DFT results

Formula & Symmetry & System & Functional & Result \\
\hline
hexagonal SrLiPO$_4$ & P6$_1$, No. 169 & at a temperature of 600 K & r2SCAN & lattice thermal conductivity (k$_L$) 1.2 W/m·K; lattice thermal conductivity κ$_{pure}$ of isotopically pure material 1.2 W/m·K; κ$_L$ at 100 nm grain size 1.1 W/m·K; lattice contribution to the thermal diffusivity 0.40 mm²/s; constant-volume heat capacity 2.87 MJ/(m³ K); anharmonic phonon linewidth as a percentage of phonon frequency (weighted by heat capacity) 6.7 \\
cubic VCu$_3$Se$_4$ & P$\bar{4}$3m, No. 215 & at a temperature of 600 K & r2SCAN & lattice thermal conductivity (k$_L$) 3.1 W/m·K; lattice thermal conductivity κ$_{pure}$ of isotopically pure material 3.2 W/m·K; κ$_L$ at 100 nm grain size 2.0 W/m·K; lattice contribution to the thermal diffusivity 1.7 mm²/s; constant-volume heat capacity 1.87 MJ/(m³ K); anharmonic phonon linewidth as a percentage of phonon frequency (weighted by heat capacity) 3.7 \\
orthorhombic CrZn$_2$N$_3$ & Cmc2$_1$, No. 36 & at a temperature of 300 K & r2SCAN & lattice thermal conductivity (k$_L$) 24 W/m·K; lattice thermal conductivity κ$_{pure}$ of isotopically pure material 25 W/m·K; κ$_L$ at 100 nm grain size 8.6 W/m·K; lattice contribution to the thermal diffusivity 8.7 mm²/s; constant-volume heat capacity 2.77 MJ/(m³ K); anharmonic phonon linewidth as a percentage of phonon frequency (weighted by heat capacity) 1.5 \\
LaCo3O6 & C2/m & at 300 K & r2SCAN+U & lattice thermal conductivity (k$_L$) 30 W/m·K; lattice thermal conductivity κ$_{pure}$ of isotopically pure material 30 W/m·K; κ$_L$ at 100 nm grain size 20 W/m·K; lattice contribution to the thermal diffusivity 12 mm²/s; constant-volume heat capacity 2.52 MJ/(m³ K); anharmonic phonon linewidth as a percentage of phonon frequency (weighted by heat capacity) 0.55 \\
rhombohedral Sr$_2$NBr & R$\bar{3}$m, No. 166 & at a temperature of 300 K & r2SCAN & κ$_{lat}$ (a axis) 4.2 W/m·K; phonon thermal conductivity along b 4.2 W/m·K; κ$_L$ along c 2.4 W/m·K \\
monoclinic VMn$_2$SbO$_6$ & P2$_1$/c, No. 14 & at a temperature of 600 K & r2SCAN+U & lattice thermal conductivity (k$_L$) 2.7 W/m·K; lattice thermal conductivity κ$_{pure}$ of isotopically pure material 2.7 W/m·K; κ$_L$ at 100 nm grain size 2.3 W/m·K; lattice contribution to the thermal diffusivity 0.75 mm²/s; constant-volume heat capacity 3.56 MJ/(m³ K); anharmonic phonon linewidth as a percentage of phonon frequency (weighted by heat capacity) 5.7 \\
ErAsTe & Pnma & at 600 K & r2SCAN & lattice thermal conductivity (k$_L$) 2.1 W/m·K; lattice thermal conductivity κ$_{pure}$ of isotopically pure material 2.1 W/m·K; κ$_L$ at 100 nm grain size 1.7 W/m·K; lattice contribution to the thermal diffusivity 1.3 mm²/s; constant-volume heat capacity 1.66 MJ/(m³ K); anharmonic phonon linewidth as a percentage of phonon frequency (weighted by heat capacity) 2.2 \\
MnCrAsO6 & P42nm & at 600 K & r2SCAN+U & κ$_{lat}$ (a axis) 15 W/m·K; phonon thermal conductivity along b 15 W/m·K; κ$_L$ along c 20 W/m·K \\